TaVNbRu (P4mm) / RPA@r2SCAN / heat of formation: -0.23 eV atom⁻¹